Computed values

With r2SCAN, we obtain for Ir4Al2InSn3 [Pm] a computed bandgap energy of 0.00 eV.
Calculations on Ti3Ru2Sn3 [P-62m] with HSE06 yield a computed bandgap energy of 0.00 eV.
Calculations on ZnCo₃(11-20) surface [P-6m2] (film thickness 3.8 Å) with HSE12s yield a computed bandgap energy of 0.00 eV.
Calculations on WNbTa₆C₄N₄ [Fmm2] with PBEsol yield a computed bandgap energy of 0.00 eV.
Calculations on Ca₃BaSb₂O [I4mm] with PBEsol yield a computed bandgap energy of 0.66 eV.
Calculations on IrLiCs₂Br₆(11-20) surface [P-3m1] (film thickness 14.9 Å) with LDA yield a computed bandgap energy of 1.42 eV.
With HSE12s, we obtain for In₃PtBa(100) surface [P4/nmm] (film thickness 9.6 Å) a computed bandgap energy of 0.00 eV.
Calculations on Zn₈Ag₂Ir [Immm] with OFR2 yield a computed bandgap energy of 0.00 eV.
With HSE06, we obtain for InAl₂Cu₉ [Immm] a computed bandgap energy of 0.00 eV.
With HSEsol, we obtain for the (110) surface of Hf2Nb2Zn [I4/mmm] (7.0 Å film) a computed bandgap energy of 0.00 eV.
Calculations on Pd₂Co(001) surface [Immm] (film thickness 8.1 Å) with PBEsol+SOC yield a computed bandgap energy of 0.00 eV.
Calculations on the (11-20) surface of Sr2BiI [R-3m] (9.7 Å film) with HSE06 yield a computed bandgap energy of 1.28 eV.
With r2SCAN, we obtain for the (10-10) surface of VCo3Ni3 [P63/m] (11.4 Å film) (remark: doubtful) a computed bandgap energy of 0.00 eV.
Calculations on Fe₈Mn₃Si₅ [Pm-3m] with TM yield a computed bandgap energy of 0.00 eV.
With HSE06, we obtain for IrGeP [Pmn21] a computed bandgap energy of 0.48 eV.
With HSE06, we obtain for the (010) surface of Ca5MnP4 [Cm] (8.1 Å film) (remark: not the ground state) a computed bandgap energy of 0.54 eV.